Calculated properties

Task: estimate the DFT-LDA result for an atomically thin sheet of YCI [C2/m, monoclinic] (layer count 1) (remark: doubtful: it includes the strain energy of another functional's geometry).
Answer: energy of formation -1.09 eV/atom

Q: What does rev-vdW-DF2 give for Nb3MoS3Se2Te3 [Pm]?
A: The energy of formation is -0.76 eV/atom.